DFT results

Crystal & Symmetry & System & Theory & Remark & Isotropic ¹⁷⁷Hf hyperfine coupling a [MHz] & Axial ¹⁷⁷Hf hyperfine coupling b (A∥ = a + 2b) [MHz] \\
\hline
ferroelectric orthorhombic hafnium dioxide & - & Mg-vacancy pair (Mg$_{Hf}$–Va$_{O}$), charge -1, spin 1/2, on the O site with 3 Hf at a mean 2.10 Å, about C1 symmetry, nucleus: Hf with 6 O at 2.02 to 2.20 Å, with the most spin & PBEsol on HSE06 geometries & hardly checked against measurements for such a metal; the electron may be partly the host's own; the orbital term is left out, and may be large; the isotropic part lacks core polarization & 171 & 9.69 \\
HfZrO4 & Pc & Al on Zr's site next to Ga on Hf's site, polar orthorhombic phase, Hf and Zr in alternate (001) planes, charge -1, spin 1/2, about C1 symmetry, nucleus: Hf with 7 O at 2.02 to 2.27 Å, 3.23 Å from the atom with the most spin & PBEsol on HSE06 geometries & this charge is never the stable one; the isotropic part lacks core polarization & -1.05 & -0.10 \\